DFT results

Si(001) 2×1 surface without co-adsorbates, reaction SiH2Cl* → SiH2* + Cl* (decomposition of an adsorbed fragment; the group's Cl moves to a surface Si atom that is three or more bonds from its site, and its Si atom bonds to a surface Si atom that is two bonds from its site) at the two atoms of one dimer (Si-SiH2Cl and Ge-Cl), 2.36 nm² simulation cell by HSE06-D3(BJ)//r2SCAN+rVV10 (remark: not checked against measurements; a state with two lone dangling bonds may have a lower, spin-polarized form) => ΔE_rxn -0.55 eV
TaCl3* → TaCl2* + Cl* on the Al-terminated Al3Ta(110) surface by r2SCAN+rVV10//rev-vdW-DF2 (remark: this method puts whole depositions too far uphill) => reaction energy with each species adsorbed separately 0.09 eV
elementary step OSiO* + * → SiO* + O* on tetragonal WSi2(112) with Si termination by r2SCAN+rVV10//rev-vdW-DF2 (remark: not checked against measurements; the surface itself rearranges) => reaction energy with each species adsorbed separately 0.78 eV
H loss from SiH2I2* to form SiHI2* and H* on the Si-terminated (112) facet of tetragonal-phase MoSi2 already carrying 16.9 Si adatoms per nm², periodic surface cell of 1.24 square nanometres by optB88-vdW//rev-vdW-DF2 (remark: not checked against measurements; the surface itself rearranges; the layer rearranges into a lower form than its reference; the layer has a lower arrangement that the search missed) => reaction energy with each species adsorbed separately -1.36 eV